Crystal, Symmetry, System, Theory, Remark, Result
rupture of the Ti–O linkage of TiF3–OSi(OH)3 (a molecular model of titanium silicate) on reaction with HCl in water, -, "3 further explicit waters, etchant at 1 mol/L, its parts already together, a path on which the metal first binds the new group", LC-ωPBE-D3(BJ)/SMD//B3LYP-D4, "this method missed its lab check; includes the metal's uptake of water; the metal may hold too few waters; forms with a further bridge, which can be much lower, were left out", "relative Gibbs energy of the pre-reactive complex (25 °C, separated reactants as zero) -26.0 kJ mol⁻¹; ΔG of TS1 for Ti-Cl bond formation at 25 °C with respect to the separate reactants 8.5 kJ mol⁻¹; ΔG for forming the first intermediate, with the bond unbroken and a new non-water ligand on the metal, from the separate reactants at 25 °C -22.6 kJ mol⁻¹; Gibbs free energy of the second transition state (H transfer) relative to the separated reactants at 25 °C -17.7 kJ mol⁻¹; Gibbs energy of the 2nd intermediate with respect to the infinitely separated reactants at 25 °C (bond retained, new group other than water coordinated to the metal) -21.2 kJ mol⁻¹; Gibbs free energy of the product complex relative to the separated reactants at 25 °C -21.8 kJ mol⁻¹"
heavily Al-doped Si3Ge (P-4m2) with 0.521% substitution on the Si sublattice (1.9×10²⁰ cm⁻³), -, "ordered alloy, periodic array of neutral dopants, site beside 2 Si and 2 Ge, at the undoped r2SCAN lattice, site symmetry mm2, no spin-orbit coupling", r2SCAN, "not checked against measurements; another form is close in energy, and other methods may prefer it", free-hole-to-acceptor ratio p/NA 1
amorphous Ga-Zn mixed oxide with a molar Ga-to-Zn ratio of 1:1, -, "Ga atom (bonded to 5 O at 1.89 to 2.10 Å), defect-free, quenched sample 4", LAK on r2SCAN geometries, such values missed their lab check; a learned potential made the glass, C_Q(⁷¹Ga) -20.3 MHz
gaseous VCl3(OSiMe3)⁺, -, "singlet, cation of: trichloro(trimethylsiloxo)vanadium", ωB97X-D3(BJ), -, zero-point energy 3.302 eV
the reaction CoCp(CO)2* → Co(CO)2* + (Cp)* on Si-terminated CoSi2(111) precovered with 6.1 Co per nm², -, 1.49 nm² cell, rev-vdW-DF2, this method missed its lab check on clean surfaces' barriers; an adsorbed state may be short-lived; it may split as it lands; DFT didn't follow the whole path, transition-state energy relative to the adsorbed reactant 0.95 eV
diamond cubic Si, Fd-3m, "Bi on Si's site next to a vacancy of Si, charge -1, spin 1, about C3v symmetry, nucleus: Si with 3 Si at 2.34 Å and 1 Bi at 2.71 Å, 4.51 Å from the atom with the most spin, mean of 3 alike", PBEsol on HSE06 geometries, -, site spin magnetisation (Voronoi-cell integration) 0.045 electrons
amorphous 5:1:6 indium-gallium-zinc oxide, -, "Zn atom (bonded to 4 O; 3.96 Å from the defect) at an O vacancy holding one H (charge +1; as H on metal; the missing O was bonded to 2 In and 2 Zn; nearest metals In at 1.8 Å, In at 2.1 Å, Zn at 2.4 Å, Zn at 2.7 Å and Zn at 2.9 Å)", r2SCAN, "not checked against measurements; a learned potential made the glass; includes a lasting rearrangement of the glass; without the cell's charged background, about 0.2 eV higher per unit of positive charge; with the core hole its sign may differ", initial-state ΔBE(Zn 1s) vs. the Zn mean in the defect-free film 0.05 eV; initial-state zinc 1s core-electron binding energy minus that of the same atom without the defect -0.06 eV
ordered Hf0.5Zr0.5O2, Pc, "W_Hf-N_O, polar orthorhombic phase, Hf and Zr in alternate (001) planes, charge 0, spin 1/2, on the O site with 2 Hf and 1 Zr at a mean 2.11 Å, about C1 symmetry, nucleus: Hf with 7 O at 2.02 to 2.31 Å, 3.77 Å from the atom with the most spin", HSE06, hardly checked against measurements for such a metal; the isotropic part lacks core polarization, isotropic component of the ¹⁷⁷Hf hyperfine tensor 3.22 MHz; axial part (A∥ − A_iso)/2 of the ¹⁷⁷Hf hyperfine tensor 0.69 MHz
bare (100)-oriented germanium surface with asymmetric dimers in a primitive (2×2) pattern, -, "Ga atom (bonded to 3 C, and to Ge of the surface) of intact adsorbed GaMe3, coverage 0.78 per nm²", r2SCAN ΔSCF on r2SCAN+rVV10 geometries, "its lab check passed, but had no case like this; its calibration, in a metal, may not carry over; at best metastable, as a reacted form is lower", "Ga 2p3/2 core-level binding energy (CLBE, from the surface's pre-adsorption vacuum level, aligned to one measured peak) 1120.20 eV"
GaAs(110) surface with every top-layer Ga capped by one OH and every top-layer As capped by one H, -, "reaction O-H* + Hf(NMe2)4 → O-Hf(NMe2)3* + HNMe2 (first ligand exchange), 1.35 nm² cell", HSE06-D3(BJ)//r2SCAN+rVV10, r2SCAN+rVV10 missed its lab check on barriers; a barrierless path may exist; a lower path may exist; a more strongly bound state lies off this path, "surface reaction barrier from the adsorbed reactant, E_act 0.04 eV"
fluorinated bixbyite-type In2O3(111) with a bridging F density of 3.4 nm⁻², -, "recoil ejection of F from the surface, kick 25° from the outward normal at a random open azimuth to the F atom, which has 2 F-In bonds to the surface and is outermost, 1.78 nm² cell at 0 K", r2SCAN molecular dynamics, "not checked against measurements; a weaker kick sends it skimming sideways, and might free it in the end", minimum recoil kinetic energy needed to escape the surface 6.36 eV; threshold recoil energy divided by the unrelaxed removal energy 1.22
decomposition of surface-bound Al(C2H5)F2 to surface-bound AlF2 and C2H5 on aluminum-terminated NiAl(100), -, -, harmonic transition-state theory on r2SCAN+rVV10//rev-vdW-DF2, the same calculation in rev-vdW-DF2 missed its lab check on barriers, log₁₀ of the forward rate constant kf (s⁻¹) at 200 °C 6.5; log₁₀ of the forward rate constant kf (s⁻¹) at 300 °C 7.5; log₁₀ of the forward rate constant kf (s⁻¹) at 400 °C 8.2; log10 of the backward rate constant in site⁻¹ s⁻¹ at 300 °C and unit coverages 8.4; log10 of the reaction probability per gas-surface collision at 300 °C 0.0
zinc-blende GaP, -, "V_Ga-Si_Ga, charge 0, spin 1, about Cs symmetry, nucleus: Si with 4 P at 2.23 to 2.30 Å, part of the defect, 4.55 Å from the atom with the most spin", HSE06, the isotropic part lacks core polarization, Fermi-contact hyperfine coupling a for silicon-29 3.48 MHz; ²⁹Si anisotropic HFCC A_aniso (A∥ = A_iso + 2A_aniso) 0.19 MHz
wurtzite AlN with Ti on 8.33% of the cation sites and C on 8.33% of the anion sites, -, "stress-free, one quasi-random Al44Ti4C4N44 cell, uniform polarization reversal through the layered hexagonal structure", r2SCAN, not checked against measurements, "ferroelectric switching barrier 182.1 meV per formula unit; relative energy of the reversed state (initial state = 0, dopants not redistributed) 8.0 meV per formula unit; c-axis spontaneous polarization, half the polarization change on switching 131.9 μC/cm²"
H_i near the o-Hf0.5Zr0.5O2(100)/a-SiO2 interface, -, "1.8 Å into the amorphous SiO2 from interface 1, bonded to 1 O at charge +1, bonded to 1 Si at charge -1", r2SCAN, "one site in one model; one charge is only metastable; the H stays a proton, with its electrons on the stack's own atoms; its depth differs with its charge; the same calculation in HSE06 missed its lab check", CTL (+1/0) relative to the o-Hf0.5Zr0.5O2 VBM 4.67 eV
a Mo vacancy near the interface of amorphous SiO2 on monolayer MoS2, -, "3.1 Å into the monolayer MoS2 from interface 2, at a site bonded to 6 S", r2SCAN+rVV10, one site in one model; includes a wider rearrangement of the stack; the carrier is trapped on other atoms nearby; not converged with the cell's size; the same calculation in HSE06 missed its lab check, (+1/0) charge transition level above the VBM of monolayer MoS2 0.06 eV; (0/-1) charge transition level above the VBM of monolayer MoS2 0.69 eV
gas-phase reaction GeCl4 + CH3C(O)OH → GeCl3OC(CH3)(O) + HCl, -, -, ωB97X-D3(BJ), -, "length of the newly formed Ge–O bond in the first product 1.79 angstrom; Mayer's bond order for the new germanium-oxygen bond in the first-listed product 1.04; Hirshfeld stockholder charge on the first product's germanium atom 0.48 e; r(H–Cl) for the bond formed in the second product 1.28 angstrom; H-Cl Mayer BO (bond formed, product 2) 0.99"
zinc-blende BN, -, "V_B-Si_B, charge -1, spin 1/2, about Cs symmetry, nucleus: N with 4 B at 1.56 to 1.58 Å, 2.43 Å from the atom with the most spin, mean of 2 alike", DD-PBE0 on HSE06 geometries, -, ¹⁴N isotropic hyperfine coupling constant 8.53 MHz; axial part b of the ¹⁴N hyperfine interaction (A∥ = a_iso + 2b) 2.71 MHz; quadrupolar coupling constant CQ for nitrogen-14 0.14 MHz; site spin magnetisation (Voronoi-cell integration) 0.042 electrons
gas-phase reaction MoCl3F + HF → MoCl2F2 + HCl, -, -, transition-state theory with Eckart tunneling on CCSD(T)//ωB97X-D3(BJ), "the same calculation in ωB97M-V missed its lab check on rates; its basis overbinds saddles with such heavy atoms, so the barrier is probably too low", "log10 rate constant (cm3 molecule-1 s-1, 100 °C, high-P limit) -19.4; log10 rate constant (cm3 molecule-1 s-1, 200 °C, high-P limit) -18.0; log10 rate constant (cm3 molecule-1 s-1, 300 °C, high-P limit) -17.1; log10 rate constant (cm3 molecule-1 s-1, 400 °C, high-P limit) -16.4"
TaN, P-62m, "Ru impurity, rich limits set by the pure elements or spontaneous vacancies, ignoring other compounds", PBEsol on r2SCAN geometries, not checked against measurements; may not be converged with the cell's size; this route is in doubt, "equilibrium interstitial diffusion activation energy Q in the Ta-rich limit, measured from its lowest-energy site 6.69 eV; equilibrium interstitial diffusion activation energy Q in the N-rich limit, measured from its lowest-energy site 9.38 eV"
single Re adatom on clean tetragonal W2N(001) (β-Mo2N structure), -, -, RPBE, "the same calculation in r2SCAN+rVV10 missed its lab check on metal adatoms; the adatom is only metastable, as it can enter the surface; the adatom is metastable, as it's lower once it enters or rearranges the surface; functionals disagree on its spin; the surface is metastable, as it has a lower form", energy change on adsorbing an isolated atom on the surface (negative if bound) -4.887 eV
bare hexagonal La2O3(0001), -, "Cl atom (in Cl3Si; bonded to Si, and to La of the surface; one of 3 alike) of reacted SiCl4 (split into Cl3Si (on La and O) and Cl (on La)), coverage 0.83 per nm²", HSE06 ΔSCF on r2SCAN+rVV10 geometries, "its lab check passed, but had no case like this; other products may be lower; a little less sure, as it converged slowly", "Cl 2p3/2 core-level binding energy (CLBE, from the surface's pre-adsorption vacuum level, aligned to one measured peak) 205.37 eV"
SiMe4 adsorbed on α-cristobalite SiO2(101) with 4.9 F per nm², -, "coverage 0.61 per nm², intact", r2SCAN+rVV10, -, "d_min(H_ads···Si_surf), nonbonded 3.08 angstrom"
the aqueous cleavage of the Si-H bond of Si(SiH3)2F-H (a cluster model of silicon) by water (helped by H3PO4), -, "3 further explicit waters, etchant at 1 mol/L, associative path", PBE0-D3(BJ)/SMD//B3LYP-D4, "this method missed its lab check; in ωB97M-V/SMD it lies below a neighboring minimum, so is no barrier from that side", Gibbs free energy of the second transition state (H transfer) relative to the separated reactants at 25 °C 52.7 kJ mol⁻¹